| formula | space group | theory | remark | magnetization M [μB per atom] |
|---|---|---|---|---|
| AlAsGe13Hf6O42 | #2 | r²SCAN | - | 0.00 |
| CHfNTi | #160 | r²SCAN | - | 0.00 |
| GeSc4Te3 | #65 | r²SCAN | - | 0.00 |
| Ce2N10NaTh2Y5 | #156 | r²SCAN | the magnetic order is undecided | 0.04 |